Q: What does r2SCAN give for MnZnGe (P4/nmm)?
A: The mass per unit volume is 6.05 g/cm3, the E$_{compound}$ − E$_{competing}$ phases is 89 meV per atom, the cohesive energy of the solid is 2.88 eV per atom and the electronic DOS g(E$_{F}$) is 0.16 per eV per atom.

Q: What does r²SCAN+rVV10 give for rhombohedral Rb$_{3}$MoI$_{3}$Br$_{3}$ (R3c, no. 161)?
A: The mass per unit volume is 4.11 g/cm3, the E$_{compound}$ − E$_{competing}$ phases is 23 meV per atom and the cohesive energy of the solid is 3.07 eV per atom.

Q: What does PBE give for hexagonal Sc$_{3}$Pt$_{3}$AlSi$_{2}$ (P$\bar{6}$2m, no. 189)?
A: The mass per unit volume is 8.86 g/cm3, the E$_{compound}$ − E$_{competing}$ phases is 14 meV per atom, the cohesive energy of the solid is 5.77 eV per atom and the electronic DOS g(E$_{F}$) is 0.46 per eV per atom.

Task: estimate the r²SCAN+rVV10 result for cubic KPtAs (P2$_{1}$3, no. 198).
Answer: mass per unit volume 6.97 g/cm3, cohesive energy of the solid 3.98 eV per atom and electronic DOS g(E$_{F}$) 0.192 per eV per atom

Task: estimate the r²SCAN+rVV10 result for hexagonal SrAs (P$\bar{6}$2m, no. 189).
Answer: mass per unit volume 4.42 g/cm3, E$_{compound}$ − E$_{competing}$ phases -22 meV per atom and cohesive energy of the solid 3.80 eV per atom

Q: What does PBE give for CoPS (P213)?
A: The mass per unit volume is 5.10 g/cm3, the E$_{compound}$ − E$_{competing}$ phases is 12 meV per atom and the cohesive energy of the solid is 4.43 eV per atom.
In experiments on CoPS (pyrite-type derivative, tetragonal), the density is 5.08 g/cm³ (298 K, X-ray density).

Task: estimate the PBE result for orthorhombic MnPO$_{4}$ (Cmcm, no. 63).
Answer: mass per unit volume 3.70 g/cm3, E$_{compound}$ − E$_{competing}$ phases 13 meV per atom, cohesive energy of the solid 5.26 eV per atom and electronic DOS g(E$_{F}$) 0.10 per eV per atom
In the lab, MnPO4 (purpurite, Pnma) shows a density of 3.4 g/cm³.

Task: estimate the r²SCAN+rVV10 result for rhombohedral LiLuSe$_{2}$ (R$\bar{3}$m, no. 166).
Answer: mass per unit volume 6.48 g/cm3 and cohesive energy of the solid 4.81 eV per atom